DFT results

HSE06 predicts that oxygen interstitial near the interface between orthorhombic HfO2(100) and amorphous SiO2 (a-SiO2, 0.5 Å from interface 1, neighbours 1 Hf + 1 O at q = +1, 1 Hf + 1 Si at q = -2) (remark: one site in one model) has a net spin magnetic moment in charge state +1 of 1 μB, a shortest bond distance from the O atom, to a neighboring O, charge state +1 of 1.308 Å, a Q(O) from IAO analysis, charge state +1 of -0.09 e and a peak single-atom spin from Hirshfeld population analysis, on O, in the +1 charge state of 0.63 μB.
HSE06 predicts that Ga substituting for As near the interface of HfO2 on GaAs(110) (interface 1 (HfO2 on the upper (110) face of GaAs), 5.2 Å into GaAs, bonded to 4 Ga) (remark: one site in one model) has a net spin magnetic moment in charge state +1 of 1 μB, a shortest bond distance from the Ga atom, to a neighboring Ga, charge state +1 of 2.400 Å, a Q(Ga) from IAO analysis, charge state +1 of 0.03 e and a peak single-atom spin from Hirshfeld population analysis, on Ga, in the +1 charge state of 0.24 μB.
HSE06 predicts that an N vacancy near the interface of SiO2 on the polar faces of GaN (0.7 Å into the GaN from interface 2, the N face, (000-1), of GaN against SiO2, at a site bonded to 3 Ga + 1 Si) (remark: one site in one model) has a net spin magnetic moment in charge state -1 of 0.00 μB and a closest Si···Ga approach across the vacancy at charge state -1 of 2.43 Å.
HSE06 predicts that substitutional N on an O site near the amorphous Al2O3/amorphous InGaZn4O7 interface (distance to interface 1 = 2.3 Å, in a-Al2O3, Al coordination number 4) (remark: one site in one model) has a net spin magnetic moment in charge state +1 of 0.00 μB, a d_min of the N atom (bond to O, q = +1) of 1.489 Å and a Q(N) from IAO analysis, charge state +1 of -0.75 e.
HSE06 predicts that a Si dangling bond with three N back-bonds plus an added S atom near the interface between SiO2 and Si3N4 (z = 6.8 Å into amorphous Si3N4, with z = 0 at interface 1) (remark: one site in one model; the passivant also bonds to other atoms) has a net spin magnetic moment in charge state -1 of 0.00 μB, a d_min of the S atom (bond to N, q = -1) of 1.683 Å and a Q(S) from IAO analysis, charge state -1 of 0.16 e.
HSE06 predicts that an O vacancy near the interface of nitrided SiO2 on 4H-SiC(11-20) (4.6 Å into the amorphous SiO2 from interface 1, at a site bonded to 2 Si) (remark: one site in one model) has a net spin magnetic moment in charge state +2 of 0.00 μB and a shortest Si···Si separation across the vacancy, charge state +2 of 5.29 Å.
HSE06 predicts that interstitial H near the GeO2/Ge(110) interface (host a-GeO2, depth from interface 2: 0.9 Å, bonded neighbors: 1 O at q = +1, 1 O at q = -1) (remark: one site in one model) has a net spin magnetic moment in charge state +1 of 0.00 μB, a d_min of the H atom (bond to O, q = +1) of 0.998 Å and a Q(H) from IAO analysis, charge state +1 of 0.39 e.
rev-vdW-DF2 on r2SCAN+rVV10 geometries gives single N atom + free-standing monolayer h-BN with a 6-atom, one-ring pore and 6 rim atoms each terminated by one H (at the deepest site) (remark: a lower state that displaces an atom of the sheet isn't counted) a total magnetic moment of 1 μB.
HSE06 predicts that N at an O vacancy near the interface of amorphous Al2O3 with ZnO(11-20) (distance from interface 1 into the ZnO: 0.5 Å) (remark: one site in one model) has a net spin magnetic moment in charge state +2 of 1 μB, a d_min of the N atom (bond to O, q = +2) of 1.391 Å, a Q(N) from IAO analysis, charge state +2 of -0.55 e and a peak single-atom spin from Hirshfeld population analysis, on N, in the +2 charge state of 0.65 μB.
rev-vdW-DF2 on r2SCAN+rVV10 geometries gives one O2 molecule on free-standing monolayer 1H-MoS2 with one Mo vacancy (dissociative adsorption, chemisorbed) (remark: one such state, which may not be the lowest) a total magnetic moment of 2 μB.
HSE06 predicts that O interstitial near the amorphous HfO2/amorphous InGaZn4O7 interface (site in a-HfO2 at 0.1 Å from interface no. 2, bound to 1 O in the +2 state and to 2 Hf plus 1 In in the -2 state) (remark: one site in one model) has a net spin magnetic moment in charge state 0 of 0.00 μB, a shortest bond distance from the O atom, to a neighboring O, charge state 0 of 1.451 Å and a Q(O) from IAO analysis, charge state 0 of -0.44 e.
HSE06 predicts that an interstitial H atom near the interface of Al2O3 with Al0.25Ga0.75N(0001) (a-Al2O3 on N-face Al0.25Ga0.75N(000-1), interface 2, 4.6 Å into the a-Al2O3, 1 O neighbours for q = +1, 2 Al for q = -1) (remark: one site in one model) has a net spin magnetic moment in charge state -1 of 0.00 μB, a d_min of the H atom (bond to Al, q = -1) of 1.753 Å and a Q(H) from IAO analysis, charge state -1 of -0.29 e.
HSE06 gives Al_ads on the Se surface of free-standing monolayer 2H-WSSe (Janus) (remark: such sites, shapes and spins missed their lab check) a total magnetic moment (spin only) in charge state +1 of 0.0 μB, a d_min(Al–Se) in charge state +1 of 2.76 Å, a z(Al) − z(outer atomic plane), charge state q = +1 of 2.00 Å, a net Bader charge of Al in the +1 charge state of 0.88 e, a total magnetic moment (spin only) in charge state 0 of 1 μB and a d_min(Al–Se) in charge state 0 of 2.73 Å.
HSE06 gives a Si vacancy defect near the (001) Si/HfSiO4 interface (1.8 Å into the silicon beneath its HfSiO4-covered top (001) surface (interface 1), position bonded to 4 Si) (remark: one site in one model; the defect moves or rebonds away from this site) a net spin magnetic moment in charge state 0 of 0.00 μB and a shortest Si···Si separation across the vacancy, charge state 0 of 3.18 Å.
HSE06+D3(BJ) predicts that a V_O–NH complex near the a-HfO2/monolayer WS2 interface (z = 1.1 Å into amorphous HfO2, with z = 0 at interface 1) (remark: one site in one model) has a net spin magnetic moment in charge state 0 of 0.00 μB.
HSE06 gives interstitial H near the interface of SiO2 on Si(001) (model 2) (1.2 Å into the Si from interface 1, bonded to 2 Si at charge +1, bonded to 1 O at charge -1) (remark: one site in one model; the H stays a proton, with its electrons on the stack's own atoms) a net spin magnetic moment in charge state -1 of 0.00 μB, a d_min of the H atom (bond to O, q = -1) of 0.994 Å and a Q(H) from IAO analysis, charge state -1 of 0.33 e.
r2SCAN+rVV10 gives one F atom on a free-standing h-BN sheet, one layer thick, with a 21.8° tilt boundary of pentagonal and heptagonal rings containing N–N bonds (relaxed defect has out-of-plane asymmetry, one face labeled upper, at the transition state for passing through it) (remark: bonds of the sheet break open) a total magnetic moment of 1 μB.
HSE06 predicts that an interfacial N dangling bond backed by three Ga, with F added, in Si3N4 on the polar faces of GaN (1.0 Å inside GaN from interface 2, Si3N4/GaN on the (000-1) N face) (remark: one site in one model; the passivant doesn't stay bonded at the defect; the defect moves or rebonds away from this site; its depth differs with its charge) has a net spin magnetic moment in charge state -1 of 1 μB, a d_min of the F atom (bond to Si, q = -1) of 1.622 Å, a Q(F) from IAO analysis, charge state -1 of -0.54 e and a peak single-atom spin from Hirshfeld population analysis, on N, in the -1 charge state of 0.64 μB.
HSE06 gives V_O + H near the Al2SiO5/GaN(0001) interface (GaN(000-1)/a-Al2SiO5, N face, interface 2, distance 1.1 Å into a-Al2SiO5) (remark: one site in one model) a net spin magnetic moment in charge state +1 of 0.00 μB, a d_min of the H atom (bond to Si, q = +1) of 1.825 Å and a Q(H) from IAO analysis, charge state +1 of -0.27 e.
HSE06 gives a Si dangling bond (backed by three Si, a centre of the Pb family) with P in place of the Si near the interface of SiO2 on Si0.75Ge0.25(110) strained to Si (0.8 Å into the Si0.75Ge0.25 from interface 2) (remark: one site in one model) a net spin magnetic moment in charge state 0 of 0.00 μB, a d_min of the P atom (bond to Si, q = 0) of 2.270 Å and a Q(P) from IAO analysis, charge state 0 of -0.29 e.
HSE06+D3(BJ) predicts that a Se vacancy with added H near the interface of amorphous Al2O3 on monolayer WSe2 (1.6 Å from interface 1, on the WSe2 monolayer side) (remark: one site in one model; the passivant doesn't stay bonded at the defect; the defect moves or rebonds away from this site; its depth differs with its charge) has a net spin magnetic moment in charge state +1 of 0.00 μB, a d_min of the H atom (bond to O, q = +1) of 0.958 Å and a Q(H) from IAO analysis, charge state +1 of 0.42 e.
HSE06 predicts that N on O's site with added H near the interface of amorphous Al2O3 on amorphous InGaZnO4 (0.2 Å into the amorphous InGaZnO4 from interface 1) (remark: one site in one model; the passivant doesn't stay bonded at the defect) has a net spin magnetic moment in charge state +3 of 1 μB and a peak single-atom spin from Hirshfeld population analysis, on N, in the +3 charge state of 0.62 μB.
HSE06 predicts that an N vacancy with added Cl near the interface of Si2N2O on Si(001) (0.2 Å into the Si from interface 1) (remark: one site in one model) has a net spin magnetic moment in charge state +2 of 0.00 μB, a d_min of the Cl atom (bond to Si, q = +2) of 2.154 Å and a Q(Cl) from IAO analysis, charge state +2 of -0.07 e.
HSE06 gives vacant O site near the boundary between non-crystalline La2O3 and non-crystalline SiO2 (distance to interface 1 = 4.4 Å, in a-SiO2, Si coordination number 2) (remark: one site in one model) a net spin magnetic moment in charge state +2 of 0.00 μB and a shortest Si···Si separation across the vacancy, charge state +2 of 4.34 Å.
HSE06 gives substitutional NH2 on the Te site in a freestanding 2H-MoTe2 monolayer (remark: such sites, shapes and spins missed their lab check) a total magnetic moment (spin only) in charge state +1 of 0.0 μB and a total magnetic moment (spin only) in charge state 0 of 1 μB.
HSE06 gives a Ga vacancy with added 2 H near the interface of Al2O3 on GaN(0001) (0.8 Å into the GaN from interface 1, the Ga face, (0001), of GaN against Al2O3) (remark: one site in one model) a net spin magnetic moment in charge state 0 of 1 μB and a peak single-atom spin from Hirshfeld population analysis, on N, in the 0 charge state of 0.76 μB.
HSE06 predicts that an In vacancy near the pseudomorphic In0.5Ga0.5As/InP(001) interface (In0.5Ga0.5As side of interface 1, depth 8.1 Å, 4 As first neighbours) (remark: one site in one model; the defect moves or rebonds away from this site) has a net spin magnetic moment in charge state +3 of 0.00 μB and a shortest As···As separation across the vacancy, charge state +3 of 2.48 Å.
HSE06 predicts that V_O with added Cl near the a-Al2O3/a-SiO2 interface (z = 1.2 Å into amorphous Al2O3, with z = 0 at interface 1) (remark: one site in one model) has a net spin magnetic moment in charge state -1 of 0.00 μB, a d_min of the Cl atom (bond to Al, q = -1) of 2.243 Å and a Q(Cl) from IAO analysis, charge state -1 of -0.19 e.
HSE06 predicts that Nb-for-Pd substitution in suspended single-layer penta-PdSe2 (remark: such sites, shapes and spins missed their lab check) has a total magnetic moment (spin only) in charge state -1 of 2 μB, a d_min(Nb–Se) in charge state -1 of 2.37 Å, a net Bader charge of Nb in the -1 charge state of 1.54 e, a total magnetic moment (spin only) in charge state -2 of 1 μB, a d_min(Nb–Se) in charge state -2 of 2.36 Å and a net Bader charge of Nb in the -2 charge state of 1.61 e.
HSE06 gives vacant O site near the boundary between non-crystalline ZrO2 and non-crystalline SiO2 (a-ZrO2 side, 0.6 Å from interface 2, local coordination 1 Si + 2 Zr) (remark: one site in one model) a net spin magnetic moment in charge state +1 of 1 μB, a closest Si···Zr approach across the vacancy at charge state +1 of 3.23 Å and a peak single-atom spin from Hirshfeld population analysis, on Si, in the +1 charge state of 0.47 μB.
HSE06 gives vacant N site near the boundary between non-crystalline Al2O3 and non-crystalline Si3N4 (distance to interface 2 = 1.2 Å, in a-Si3N4, Si coordination number 3) (remark: one site in one model; the defect moves or rebonds away from this site) a net spin magnetic moment in charge state +1 of 0.00 μB and a shortest Si···Si separation across the vacancy, charge state +1 of 2.77 Å.
r²SCAN gives Si-rich a-SiN:H (13% H) containing one added Co atom (net charge +1, mean of the cells) (remark: the glass is a bond-switching model) a total magnetic moment in the initial state of migration of 1 μB, a distance between Co and the closest neighboring atom in the initial configuration for migration of 1.67 Å and an initial-state strain energy of the glass matrix for migration of 1.84 eV.